Computed values

## the gas-phase reaction As(iBu)Cl2 → AsCl2 + iBu
PBE0-D3(BJ) results
interatomic distance from arsenic to the carbon atom of the leaving ligand in the reactant: 1.962 Å
total Mayer-Wiberg bond order to the leaving ligand: 0.96
relaxed force constant of the cleaved bond, before cleavage: 231 N/m
Bader fragment charge of the leaving ligand before dissociation: -0.19 e
electronic bond dissociation energy without fragment relaxation: 292 kJ mol⁻¹